Relaxed structures from a DFT study of these cases:
- an O vacancy with 2 N in place of 2 O beside it near the interface of orthorhombic Hf0.5Zr0.5O2(100) on amorphous SiO2
- an O vacancy near the interface of orthorhombic Hf0.5Zr0.5O2(100) on amorphous SiO2

They can include metastable forms and reference structures, such as a clean host or a free molecule. Learned potentials proposed many of the starting structures, and made any amorphous part.

A periodic cell (Hf25N2O171Si37Zr25), relaxed in HSE06:
260
Lattice="11.3069 0 0 0.0483 11.343 0 0 0 25.8547" pbc="T T T"
O 9.686 7.963 0.019
O 11.216 10.231 0.053
O 6.751 1.032 0.187
O 2.873 5.986 0.157
O 4.952 7.638 0.239
O 9.317 1.846 0.269
O 0.342 6.758 0.318
O 7.266 8.827 0.257
O 4.903 4.105 0.409
O 2.458 10.913 0.379
Zr 2.422 1.809 0.945
Zr 9.12 4.091 0.943
Hf 1.093 4.947 0.95
Hf 3.559 9.289 1.083
Zr 11.296 8.568 1.202
Zr 4.65 5.821 1.282
Zr 6.845 10.663 1.299
Hf 10.47 0.573 1.438
Hf 5.919 2.752 1.365
Hf 8.227 7.372 1.398
O 4.25 1.58 1.784
O 10.914 3.673 1.835
O 8.802 10.717 1.757
O 6.591 6.178 1.867
O 1.857 8.436 1.895
O 7.7 3.292 2.427
O 2.025 3.378 2.426
O 5.328 10.064 2.426
O 0.94 1.058 2.46
O 3.22 5.559 2.645
O 8.892 5.58 2.572
O 9.909 7.899 2.558
O 4.155 7.897 2.664
O 11.03 10.204 2.71
O 6.486 0.991 2.76
O 0.714 6.115 2.922
O 5.308 4.006 3.001
O 7.495 8.673 2.958
O 3.021 10.708 3.032
O 9.802 1.597 3.104
Zr 4.6 0.477 3.621
Zr 0.267 2.811 3.609
Zr 7.069 5.081 3.638
Zr 2.425 7.3 3.612
Zr 9.274 9.659 3.733
Hf 7.968 1.774 4.029
Hf 3.44 4.046 3.996
Hf 10.312 6.267 4.002
Hf 5.654 8.567 3.966
Hf 1.264 10.848 3.997
O 3.522 1.961 4.459
O 10.35 4.21 4.508
O 5.849 6.509 4.46
O 1.266 8.766 4.507
O 8.135 11.071 4.556
O 0.525 1.249 5.037
O 9.586 8.06 5.043
O 5.08 10.32 5.044
O 7.318 3.523 5.051
O 2.776 5.783 5.095
O 1.686 3.522 5.187
O 8.485 5.792 5.195
O 6.227 1.253 5.35
O 3.964 8.052 5.259
O 10.74 10.336 5.331
O 4.704 4.225 5.694
O 0.207 6.511 5.686
O 6.987 8.802 5.658
O 2.494 11.062 5.716
O 9.197 1.983 5.768
Zr 2.311 1.776 6.27
Zr 9.115 4.045 6.275
Zr 4.606 6.309 6.256
Zr 0.091 8.586 6.288
Zr 6.875 10.854 6.305
Hf 1.391 5.107 6.611
Hf 8.142 7.398 6.569
Hf 3.663 9.655 6.611
Hf 10.369 0.587 6.666
Hf 5.869 2.84 6.652
O 10.955 3.974 7.146
O 6.443 6.22 7.093
O 1.936 8.543 7.129
O 4.155 1.693 7.164
O 8.678 10.806 7.241
O 0.847 1.109 7.614
O 9.909 7.922 7.615
O 7.641 3.398 7.708
O 3.166 5.64 7.651
O 5.424 10.2 7.677
O 2.016 3.38 7.838
O 8.775 5.653 7.798
O 4.299 7.948 7.838
O 6.521 1.134 8.004
O 11.025 10.21 7.961
O 0.785 6.247 8.295
O 7.549 8.541 8.29
O 9.768 1.722 8.449
O 5.271 3.955 8.383
O 3.086 10.765 8.387
Zr 2.537 7.395 8.848
Zr 0.205 2.872 8.893
Zr 6.964 5.182 8.897
Zr 4.714 0.638 8.968
Zr 9.222 9.697 8.958
Hf 10.232 6.327 9.117
Hf 5.727 8.665 9.239
Hf 3.446 4.022 9.275
Hf 1.267 10.793 9.256
Hf 7.92 1.938 9.362
O 5.743 6.596 9.661
O 1.295 8.736 9.684
O 10.26 4.279 9.768
O 3.531 2.001 9.852
O 0.572 1.204 10.135
O 8.357 11.274 10.102
O 2.768 5.803 10.214
O 9.656 8.072 10.155
O 5.219 10.428 10.318
O 1.592 3.521 10.449
O 7.29 3.684 10.399
O 8.426 5.941 10.373
O 3.941 8.179 10.498
O 6.169 1.394 10.607
O 10.857 10.272 10.618
O 7.172 9.033 10.805
O 0.034 6.453 10.932
O 4.642 4.292 11.046
O 2.48 10.992 11.11
O 9.085 2.192 11.189
Zr 4.467 6.398 11.437
Zr 0.19 8.422 11.446
Zr 9.038 4.275 11.523
Hf 10.299 0.658 11.577
Zr 2.224 1.714 11.598
Zr 6.765 10.986 11.552
Hf 8.259 7.566 11.733
Hf 1.306 5.131 11.825
O 6.404 6.493 12.119
Hf 5.793 3.066 12.235
Hf 3.478 9.582 12.214
O 1.893 8.4 12.285
O 10.854 3.92 12.433
N 0.468 1.341 12.721
O 4.047 1.519 12.696
O 9.826 8.462 12.745
O 2.951 6.014 12.767
O 8.827 5.915 12.975
O 5.211 10.552 13.04
O 9.333 10.949 12.98
N 1.992 3.447 13.107
O 4.645 7.862 13.145
O 6.486 1.25 13.165
O 7.435 3.957 13.212
Si 0.401 2.869 13.394
O 7.29 8.491 13.353
Si 6.147 7.403 13.507
O 0.673 6.029 13.574
Si 5.038 0.692 13.723
O 4.675 3.804 13.723
Si 9.868 9.684 13.852
O 2.749 10.172 14.001
Si 7.839 5.288 14.133
Si 2.105 6.359 14.198
O 0.163 9.607 14.174
Si 3.158 3.797 14.323
O 6.578 6.253 14.591
Si 1.664 9.332 14.833
O 11.077 2.912 14.854
O 2.136 7.776 14.932
O 2.776 5.191 15.107
O 8.985 9.569 15.182
O 4.832 0.914 15.32
O 2.924 2.618 15.438
O 8.687 5.099 15.495
O 0.195 0.482 15.96
Si 10.995 1.986 16.152
Si 4.139 2.047 16.31
O 1.542 9.719 16.415
O 9.433 1.863 16.542
O 9.597 7.421 16.486
O 5.09 3.345 16.575
Si 9.145 8.965 16.669
Si 9.392 5.844 16.761
O 10.767 5.082 17.127
Si 0.411 10.654 17.067
O 0.518 2.721 17.328
O 7.486 3.261 17.445
O 10.338 9.825 17.355
O 7.734 9.088 17.488
O 3.696 1.524 17.794
Si 6.012 3.73 17.836
Si 8.683 2.312 17.888
O 8.572 5.712 18.128
Si 11.08 3.875 18.171
O 6.043 5.294 18.277
O 0.777 0.017 18.466
O 8.109 1.012 18.639
O 9.738 3.171 18.779
Si 7.042 8.943 18.968
O 5.533 2.822 19.079
Si 7.328 5.9 19.102
O 5.421 9.039 19.194
Si 4.221 1.911 19.299
O 0.702 4.35 19.369
O 7.339 7.454 19.493
O 1.281 6.915 19.699
O 7.709 10.076 19.902
Si 0.29 10.955 19.939
Si 8.434 0.142 19.955
O 0.523 9.377 20.011
O 4.639 0.567 20.071
O 10.045 11.247 20.079
O 3.272 2.709 20.365
Si 1.187 5.46 20.397
O 3.041 8.764 20.436
O 7.485 5.072 20.474
Si 1.508 8.261 20.568
Si 4.644 8.81 20.619
O 2.656 5.141 20.948
O 0.969 0.403 21.13
O 8.009 0.999 21.231
O 5.088 4.358 21.269
Si 3.565 3.92 21.436
O 5.135 7.47 21.381
Si 4.66 0.205 21.654
Si 6.589 4.639 21.744
O 0.196 5.538 21.677
O 5.046 9.981 21.664
O 1 7.985 22.086
O 3.247 0.454 22.34
O 7.231 3.297 22.346
Si 7.232 1.695 22.425
O 5.735 1.098 22.462
Si 1.672 0.635 22.551
Si 0.437 6.651 22.833
O 6.503 5.817 22.853
Si 5.449 7.045 22.911
O 3.326 3.649 23.021
O 1.355 2.103 23.157
O 4.095 6.672 23.687
O 10.387 6.758 23.694
O 1.247 10.898 23.676
O 8.048 1.359 23.787
O 6.145 8.255 23.753
O 1.613 6.264 23.85
Si 2.475 2.822 24.125
Si 2.828 6.947 24.683
O 3.288 1.715 24.957
O 2.673 8.471 25.191
Si 7.931 1.867 25.289
Si 10.191 6.422 25.281
Si 5.877 8.676 25.27
Si 1.153 11.073 25.264
O 1.857 3.556 25.488
O 10.685 4.778 25.532
O 7.449 3.369 25.652
O 5.214 10.095 25.676
O 0.594 1.191 25.79
O 8.647 5.872 25.827

A periodic cell (Hf25N2O171Si37Zr25, charge -1, net moment 1 μB), relaxed in HSE06:
260
Lattice="11.3069 0 0 0.0483 11.343 0 0 0 25.8547" pbc="T T T"
O 9.696 7.982 0.014
O 11.207 10.249 0.052
O 6.746 1.068 0.162
O 2.886 6 0.152
O 9.318 1.887 0.272
O 0.358 6.788 0.307
O 4.958 7.654 0.252
O 7.274 8.855 0.26
O 4.911 4.15 0.392
O 2.455 10.927 0.381
Zr 2.409 1.84 0.966
Zr 9.115 4.131 0.958
Hf 1.101 4.981 0.961
Hf 3.565 9.309 1.082
Zr 11.296 8.592 1.212
Zr 4.648 5.841 1.309
Zr 6.837 10.702 1.288
Hf 10.462 0.607 1.444
Hf 5.915 2.793 1.356
Hf 8.229 7.404 1.408
O 8.792 10.758 1.743
O 4.24 1.634 1.779
O 10.909 3.724 1.844
O 6.591 6.215 1.867
O 1.863 8.466 1.882
O 7.684 3.341 2.421
O 2.012 3.422 2.427
O 5.318 10.104 2.408
O 0.929 1.107 2.463
O 8.884 5.626 2.59
O 9.901 7.944 2.565
O 6.471 1.042 2.727
O 3.188 5.603 2.651
O 4.147 7.938 2.681
O 11.029 10.242 2.688
O 0.696 6.174 2.931
O 5.286 4.075 2.981
O 7.484 8.703 2.956
O 3.014 10.763 3.024
O 9.791 1.644 3.095
Zr 4.597 0.531 3.621
Zr 0.251 2.87 3.624
Zr 2.415 7.347 3.632
Zr 7.054 5.14 3.659
Zr 9.264 9.711 3.734
Hf 7.948 1.829 4.018
Hf 3.425 4.104 4.021
Hf 10.301 6.32 4.032
Hf 5.652 8.611 3.981
Hf 1.258 10.9 3.992
O 3.502 2.016 4.449
O 10.339 4.264 4.514
O 5.838 6.555 4.471
O 1.263 8.82 4.503
O 8.09 11.123 4.501
O 0.509 1.308 5.038
O 7.297 3.582 5.047
O 5.06 10.367 5.025
O 2.754 5.843 5.116
O 9.572 8.118 5.059
O 1.675 3.584 5.207
O 8.473 5.846 5.23
O 6.184 1.319 5.302
O 3.967 8.097 5.29
O 10.724 10.4 5.254
O 9.17 2.046 5.739
O 4.687 4.294 5.698
O 0.187 6.561 5.713
O 6.969 8.846 5.665
O 2.474 11.117 5.712
Zr 2.309 1.836 6.282
Zr 9.101 4.107 6.308
Zr 4.568 6.365 6.304
Zr 0.071 8.667 6.287
Zr 6.839 10.92 6.291
Hf 10.364 0.647 6.613
Hf 8.116 7.457 6.612
Hf 3.639 9.705 6.635
Hf 5.869 2.899 6.651
Hf 1.368 5.172 6.664
O 6.416 6.274 7.122
O 1.921 8.563 7.122
O 8.683 10.84 7.113
O 4.127 1.792 7.162
O 10.938 4.019 7.159
O 0.829 1.181 7.63
O 9.891 7.995 7.643
O 5.398 10.265 7.641
O 7.634 3.47 7.707
O 3.145 5.699 7.685
O 11.047 10.261 7.809
O 6.494 1.212 7.917
O 1.995 3.432 7.87
O 8.779 5.731 7.859
O 4.246 8.026 7.92
O 7.497 8.563 8.335
O 9.763 1.77 8.388
O 5.269 3.997 8.399
O 0.76 6.312 8.352
O 3.042 10.854 8.359
Zr 0.179 2.902 8.912
Zr 6.947 5.271 8.932
Zr 2.471 7.499 8.913
Zr 9.193 9.784 8.882
Zr 4.728 0.666 8.959
Hf 10.209 6.496 9.218
Hf 1.206 10.917 9.194
Hf 7.924 1.922 9.33
Hf 3.467 4.036 9.306
Hf 5.691 8.715 9.341
O 1.203 8.857 9.645
O 5.673 6.616 9.734
O 10.396 4.421 9.84
O 8.076 11.236 9.768
O 3.496 1.987 9.927
O 0.54 1.306 10.226
O 2.75 5.844 10.232
O 9.593 8.221 10.247
O 5.143 10.496 10.23
O 10.643 10.494 10.304
O 1.615 3.569 10.442
O 7.299 3.752 10.384
O 8.438 6.004 10.414
O 6.17 1.504 10.577
O 3.905 8.232 10.651
O 11.333 6.615 11.046
O 6.991 8.93 10.991
O 9.157 2.256 11.078
O 4.614 4.311 11.079
O 2.191 10.916 11.108
Zr 9.066 4.279 11.472
Zr 4.414 6.428 11.529
Zr 0.095 8.838 11.486
Zr 2.157 1.673 11.634
Hf 1.232 5.168 11.585
Zr 6.77 10.971 11.635
Hf 10.219 0.518 11.728
Hf 8.238 7.574 11.89
Hf 5.97 3.038 12.053
O 6.38 6.311 12.173
O 1.786 8.399 12.3
Hf 3.256 9.684 12.372
O 8.498 11.234 12.393
O 10.889 4.063 12.491
O 2.613 5.981 12.823
O 9.873 8.286 12.9
N 11.064 10.497 12.949
O 3.443 0.738 12.991
O 8.823 5.804 12.999
O 6.08 1.216 13.057
O 5.23 10.299 13.108
N 1.95 3.279 13.152
O 7.56 3.756 13.203
O 4.592 7.49 13.362
O 4.651 3.284 13.527
Si 6.124 7.093 13.635
O 7.275 8.179 13.6
Si 4.843 0.424 13.772
Si 0.457 3.714 13.822
Si 10.345 9.426 14.015
Si 7.903 5.085 14.145
Si 3.254 3.436 14.27
O 2.743 9.746 14.317
O 0.731 5.239 14.418
Si 2.231 5.962 14.441
O 11.039 2.595 14.696
O 6.565 5.88 14.656
O 0.226 8.727 14.877
O 3.231 4.87 15.056
O 9.165 9.661 15.126
Si 1.795 8.862 15.248
O 2.29 7.304 15.287
O 4.832 0.645 15.397
O 2.942 2.35 15.451
O 8.821 4.94 15.474
O 0.361 0.291 15.979
Si 11.082 1.782 16.092
Si 4.162 1.805 16.343
O 9.534 1.63 16.529
O 5.141 3.097 16.546
O 9.466 7.371 16.452
Si 9.172 8.969 16.594
Si 9.426 5.786 16.733
O 1.708 9.507 16.765
O 10.839 5.091 17.122
O 0.571 2.705 17.166
Si 0.491 10.5 17.156
O 7.547 3.048 17.398
O 7.745 9.155 17.406
O 10.383 9.711 17.401
Si 8.78 2.146 17.849
Si 6.073 3.536 17.78
O 3.703 1.382 17.855
Si 11.143 3.818 18.085
O 8.614 5.546 18.093
O 6.091 5.112 18.178
O 0.699 0.036 18.506
O 8.248 0.875 18.67
O 9.826 3.066 18.685
Si 7.066 8.904 18.876
Si 7.333 5.794 19.004
O 5.585 2.696 19.071
O 5.458 9.038 19.192
Si 4.257 1.818 19.331
O 0.738 4.277 19.322
O 7.307 7.368 19.269
O 1.303 6.855 19.677
O 7.777 9.939 19.895
Si 8.484 0.012 20.006
O 0.645 9.352 19.98
Si 0.322 10.915 19.992
O 4.672 0.496 20.135
O 10.077 11.109 20.271
O 3.313 2.646 20.378
O 7.479 5.072 20.437
Si 1.193 5.395 20.366
O 3.114 8.655 20.449
Si 1.569 8.194 20.549
Si 4.714 8.767 20.627
O 2.659 5.076 20.925
O 1.033 0.39 21.141
O 7.965 0.882 21.24
O 5.098 4.336 21.231
Si 3.586 3.878 21.431
O 5.248 7.433 21.374
Si 4.687 0.147 21.718
Si 6.601 4.608 21.707
O 0.212 5.492 21.658
O 5.073 9.923 21.708
O 1.016 7.938 22.053
O 7.246 3.247 22.26
O 3.276 0.403 22.401
Si 7.244 1.651 22.424
O 5.749 1.054 22.527
Si 1.702 0.625 22.577
Si 0.456 6.612 22.817
O 6.521 5.751 22.855
Si 5.496 7.007 22.919
O 3.362 3.637 23.022
O 1.39 2.105 23.155
O 4.116 6.672 23.667
O 10.41 6.748 23.682
O 1.233 10.902 23.69
O 8.086 1.387 23.784
O 1.64 6.247 23.834
O 6.195 8.205 23.776
Si 2.495 2.834 24.138
Si 2.847 6.951 24.671
O 3.297 1.73 24.979
O 2.696 8.477 25.166
Si 7.938 1.903 25.285
Si 10.204 6.443 25.281
Si 5.89 8.678 25.274
Si 1.146 11.089 25.278
O 1.861 3.578 25.487
O 10.691 4.804 25.54
O 7.454 3.405 25.639
O 5.22 10.103 25.646
O 0.591 1.212 25.791
O 8.653 5.9 25.831

A periodic cell (Hf25N2O171Si37Zr25, charge -2), relaxed in HSE06:
260
Lattice="11.3069 0 0 0.0483 11.343 0 0 0 25.8547" pbc="T T T"
O 9.704 7.986 0.025
O 11.216 10.249 0.063
O 6.751 1.067 0.18
O 2.895 5.999 0.174
O 9.323 1.89 0.28
O 0.366 6.794 0.318
O 4.965 7.648 0.254
O 7.28 8.856 0.256
O 4.916 4.153 0.405
O 2.465 10.929 0.39
Zr 2.412 1.847 0.979
Zr 9.119 4.138 0.976
Hf 1.106 4.987 0.988
Hf 3.571 9.31 1.097
Zr 11.303 8.595 1.23
Zr 4.657 5.842 1.332
Zr 6.844 10.697 1.307
Hf 5.917 2.798 1.377
Hf 8.233 7.409 1.418
Hf 10.466 0.614 1.461
O 8.799 10.764 1.749
O 4.242 1.637 1.787
O 10.913 3.72 1.853
O 6.602 6.217 1.875
O 1.87 8.468 1.891
O 7.69 3.342 2.437
O 2.016 3.425 2.434
O 5.318 10.105 2.417
O 0.938 1.109 2.473
O 8.893 5.629 2.592
O 9.904 7.947 2.577
O 6.472 1.043 2.743
O 3.193 5.604 2.67
O 4.156 7.935 2.68
O 11.033 10.247 2.698
O 0.701 6.171 2.932
O 7.486 8.72 2.95
O 5.291 4.08 2.989
O 3.019 10.76 3.034
O 9.794 1.645 3.107
Zr 4.599 0.532 3.641
Zr 0.256 2.871 3.644
Zr 7.065 5.143 3.678
Zr 2.428 7.351 3.652
Zr 9.275 9.715 3.754
Hf 7.95 1.834 4.042
Hf 3.431 4.106 4.042
Hf 10.309 6.321 4.044
Hf 5.66 8.615 3.993
Hf 1.262 10.902 4.01
O 3.511 2.019 4.46
O 10.345 4.266 4.519
O 5.84 6.559 4.468
O 1.262 8.82 4.504
O 8.097 11.125 4.512
O 0.515 1.312 5.049
O 5.067 10.371 5.037
O 7.301 3.588 5.061
O 2.758 5.847 5.131
O 9.578 8.121 5.069
O 1.683 3.582 5.214
O 8.484 5.849 5.225
O 6.194 1.321 5.32
O 3.963 8.102 5.277
O 10.73 10.404 5.268
O 4.69 4.295 5.702
O 0.196 6.561 5.711
O 6.977 8.848 5.663
O 2.481 11.12 5.717
O 9.174 2.047 5.751
Zr 2.308 1.838 6.309
Zr 9.104 4.113 6.332
Zr 4.577 6.376 6.319
Zr 0.076 8.666 6.308
Zr 6.854 10.923 6.308
Hf 10.368 0.658 6.643
Hf 8.13 7.457 6.63
Hf 3.645 9.709 6.648
Hf 5.86 2.907 6.683
Hf 1.367 5.171 6.679
O 6.429 6.269 7.104
O 1.927 8.581 7.126
O 8.691 10.844 7.131
O 4.131 1.774 7.176
O 10.95 4.006 7.157
O 0.839 1.176 7.642
O 7.634 3.467 7.716
O 3.149 5.701 7.7
O 9.907 7.988 7.656
O 5.412 10.267 7.657
O 8.781 5.731 7.848
O 11.048 10.257 7.815
O 6.506 1.207 7.936
O 2.005 3.429 7.884
O 4.266 8.018 7.882
O 0.761 6.298 8.34
O 7.517 8.575 8.323
O 9.774 1.759 8.407
O 5.244 4.005 8.396
O 3.061 10.858 8.367
Zr 6.949 5.26 8.939
Zr 2.495 7.484 8.932
Zr 9.214 9.78 8.908
Zr 4.759 0.668 8.974
Zr 0.188 2.925 8.957
Hf 10.232 6.46 9.247
Hf 1.215 10.879 9.199
Hf 3.42 4.111 9.349
Hf 5.707 8.729 9.327
Hf 7.941 1.931 9.369
O 1.197 8.822 9.643
O 5.694 6.633 9.686
O 10.277 4.371 9.781
O 8.108 11.241 9.806
O 3.54 2.017 9.984
O 0.594 1.281 10.219
O 5.159 10.504 10.243
O 2.742 5.881 10.26
O 9.619 8.214 10.261
O 10.678 10.475 10.32
O 7.278 3.75 10.393
O 8.421 6.017 10.412
O 1.584 3.61 10.473
O 6.167 1.502 10.594
O 3.91 8.255 10.552
O 4.644 4.348 11.043
O 11.316 6.541 11.045
O 7.02 8.955 10.96
O 9.119 2.225 11.101
O 2.225 10.882 11.093
Zr 2.219 1.653 11.52
Zr 9.035 4.28 11.486
Zr 4.421 6.469 11.48
Zr 0.141 8.785 11.503
Zr 6.784 10.988 11.652
Hf 10.198 0.474 11.786
Hf 1.196 5.188 11.931
Hf 8.274 7.594 11.88
Hf 5.889 3.072 12.091
O 6.372 6.418 12.155
O 1.864 8.324 12.281
Hf 3.323 9.648 12.393
O 10.796 3.956 12.481
O 8.498 11.21 12.467
O 2.979 5.84 12.843
O 3.474 0.744 12.925
O 9.921 8.236 12.926
N 11.107 10.429 12.947
O 8.771 5.829 13.001
O 6.091 1.273 13.086
N 1.85 3.158 13.079
O 5.273 10.35 13.123
Si 0.205 2.626 13.194
O 7.427 3.838 13.224
O 4.612 7.761 13.218
O 4.493 3.305 13.529
Si 6.106 7.267 13.572
O 7.31 8.291 13.564
Si 4.848 0.472 13.766
O 0.776 5.85 13.812
Si 10.415 9.366 14.039
Si 7.795 5.177 14.135
Si 3.054 3.413 14.262
O 2.747 9.814 14.3
Si 2.263 6.071 14.351
O 6.476 6.04 14.616
O 11.002 2.494 14.723
O 0.307 8.698 14.913
O 2.876 4.79 15.124
O 9.243 9.639 15.154
O 2.519 7.369 15.265
Si 1.881 8.867 15.255
O 4.822 0.678 15.391
O 2.86 2.288 15.442
O 8.662 4.991 15.491
O 0.372 0.234 16.019
Si 11.059 1.717 16.11
Si 4.114 1.828 16.32
O 5.067 3.143 16.529
O 9.485 7.356 16.467
O 9.514 1.536 16.579
Si 9.225 8.953 16.621
Si 9.394 5.77 16.712
O 1.79 9.487 16.785
O 10.796 5.024 17.03
O 0.528 2.638 17.206
Si 0.553 10.451 17.183
O 7.504 3.033 17.332
O 7.792 9.16 17.429
O 10.449 9.655 17.447
Si 6.045 3.554 17.737
O 3.696 1.389 17.846
Si 8.724 2.133 17.838
Si 11.092 3.795 18.052
O 6.103 5.13 18.143
O 8.639 5.551 18.117
O 0.848 11.31 18.538
O 8.128 0.913 18.7
O 9.761 3.071 18.667
Si 7.084 8.906 18.884
O 5.563 2.735 19.047
Si 7.337 5.793 18.994
O 5.47 9.048 19.19
Si 4.253 1.834 19.312
O 0.661 4.31 19.294
O 7.304 7.367 19.276
O 1.272 6.872 19.685
O 7.787 9.938 19.916
Si 8.457 0.034 20.003
Si 0.317 10.918 20.006
O 4.692 0.522 20.126
O 0.574 9.345 20.095
O 10.07 11.189 20.172
Si 1.153 5.399 20.349
O 3.301 2.642 20.369
O 7.454 5.065 20.426
O 3.097 8.677 20.412
Si 1.56 8.197 20.572
Si 4.7 8.78 20.611
O 2.623 5.061 20.892
O 0.988 0.407 21.17
O 5.069 4.349 21.229
O 7.976 0.861 21.282
Si 3.558 3.878 21.419
O 5.217 7.447 21.374
Si 4.677 0.163 21.706
Si 6.575 4.61 21.697
O 0.2 5.49 21.665
O 5.049 9.936 21.695
O 1.083 7.903 22.094
O 7.22 3.247 22.251
O 3.26 0.422 22.376
Si 7.233 1.654 22.437
O 5.739 1.054 22.534
Si 1.689 0.636 22.59
O 6.507 5.76 22.839
Si 0.475 6.589 22.839
Si 5.48 7.015 22.916
O 3.336 3.643 23.012
O 1.374 2.111 23.174
O 4.108 6.667 23.671
O 10.426 6.749 23.695
O 1.245 10.905 23.705
O 8.074 1.407 23.799
O 6.181 8.212 23.773
O 1.644 6.203 23.865
Si 2.487 2.842 24.149
Si 2.847 6.94 24.689
O 3.296 1.737 24.979
O 2.696 8.469 25.173
Si 7.937 1.909 25.306
Si 10.212 6.447 25.296
Si 5.891 8.678 25.279
Si 1.154 11.091 25.294
O 1.863 3.584 25.501
O 10.696 4.809 25.558
O 7.454 3.41 25.66
O 5.221 10.102 25.656
O 0.597 1.213 25.803
O 8.658 5.905 25.835
